First-principles data

r2SCAN+rVV10 predicts that chalcopyrite ZnSiAs$_{2}$ (temperature: 900) has a lattice contribution to the thermal conductivity at 900 K, maximized over direction (Boltzmann equation, r2SCAN functional) of 6.48 W/(m K), an isotopically pure average lattice thermal conductivity at 900 K (r2SCAN, BTE) of 6.34 W/(m K), a 4-phonon to total scattering rate ratio for heat-carrying modes (phonon BTE, r2SCAN, 900 K) of 24.4 %, a phonon mean free path at 50% cumulative lattice thermal conductivity at 900 K (BTE, r2SCAN) of 78.1 nm, a lattice thermal conductivity along the a axis at 900 K from the Boltzmann transport equation with r2SCAN of 6.48 W/(m K) and a κ$_{lat}$,b (900 K, BTE, r2SCAN) of 6.48 W/(m K).